Y4TiO4Se4 [C2/m], (010) surface, ending in Se (out of Y4TiO4Se4) over Y4TiO4Se3 (out of Y4TiO4Se4) and Y4TiO4Se4 / DFT (r2SCAN) / E − E_VBM of occupied surface states: 0.38 eV / depth of empty surface states below the conduction band minimum: 0.13 eV / isotropic surface stress f (tensile positive): 0.7 N/m
Cu2InAlS4 [I-4], self-trapped electron polaron / DFT (r2SCAN) (remark: no self-trapped carrier was found) / trapping energy E_trap: 0.00 eV
monoclinic zirconium dioxide [P2_1/c], nearest-neighbor La(Zr)–Sc(Zr) pair / hybrid DFT (HSE06) (remark: the host may rearrange around La_Zr–Sc_Zr(0)) / (0/-2) charge transition level above the VBM: 1.41 eV / (0/-2) charge transition level below the CBM: 3.80 eV
BiCuSF2(001) slab [Cmcm], a half-occupied layer of Cu termination above F / DFT (r2SCAN) / E_surf: 0.45 J m⁻²
ZnSb2O6 [P42/mnm], F on O's site, site 8j at 0.3 0.3 0.33, in the growth that favours it most / r2SCAN with HSE06 band edges / formation energy at the VBM for charge state +1: -2.04 eV / formation energy at the VBM for charge state 0: 0.70 eV
ZrP2S8(101) slab [P-4n2], a half-occupied layer of S termination above P, from the bulk band edges / r2SCAN+rVV10 / E_vac − E_VBM: 6.26 eV
cubic silver(I) oxide(221) slab, a half-occupied layer of Ag termination above O, from the bulk band edges / DFT (r2SCAN) / E_vac − E_VBM: 5.18 eV
Y2AgAu3Al4(001) slab [P-4m2], a half-occupied layer of AgAu termination above Al / DFT (r2SCAN) / isotropic surface stress f (tensile positive): 1.7 N/m